a-InGaZnO4 obtained at a quenching rate of 270 K ps⁻¹, O atom (neighbours Ga at 1.86 Å (which has 4 O), Zn at 1.95 Å (4 O), In at 2.09 Å (4 O)), defect-free, quenched sample 2 by LAK ΔSCF on r2SCAN geometries (remark: not checked against measurements; a learned potential made the glass) -> O 1s binding energy relative to the average for oxygen in the defect-free film 0.58 eV